According to ωB97M-V//r²SCAN+rVV10, GaMe3 adsorbed on dried amorphous SiO2, with strained, exposed Si and 1.4 free OH per nm² (adsorbed without dissociation, 0.69/nm²) (remark: the same calculation in r2SCAN+rVV10 missed its lab check; one small patch, and a learned potential made the glass; the surface is metastable, as it has a lower form; at best metastable, as a reacted form is lower in r2SCAN+rVV10) has a ΔE$_{ads}$ (negative means binding) of -0.76 eV.
At the r²SCAN+rVV10 level, SiH$_{3}$ adsorbed on silicon (100)-(2×1) terminated with one H per dimer atom (adsorbed without dissociation, 0.85/nm²) (remark: not checked against measurements; a bond of the surface opens) shows a ΔE$_{ads}$ (negative means binding) of -0.76 eV.
At the ωB97M-V//r²SCAN+rVV10 level, H$_{2}$O$_{2}$/hydroxylated α-Al$_{2}$O$_{3}$(0001), bridging OH density 15.3 nm⁻² (adsorbed without dissociation, 0.73/nm²) (remark: not checked against measurements) shows a ΔE$_{ads}$ (negative means binding) of -0.73 eV.
According to rev-vdW-DF2//r²SCAN+rVV10, C$_{2}$H$_{2}$ on hydroxylated monoclinic HfO$_{2}$($\bar{1}$11) with 2.3 terminal and 2.3 bridging OH per nm² (adsorbed without dissociation, 0.76/nm²) (remark: not checked against measurements; a bond of the surface opens) has a ΔE$_{ads}$ (negative means binding) of -0.52 eV.